First-principles data

r²SCAN predicts that A15 Cr$_3$Rh has a calculated band gap of 0.00 eV. Experiment gives it a band gap of 0 eV (A15, a metal, no gap). r²SCAN gives Sr$_2$CaMgPb$_2$ (No. 26) (superlattice, 1/1 stacking) a calculated band gap of 0.26 eV.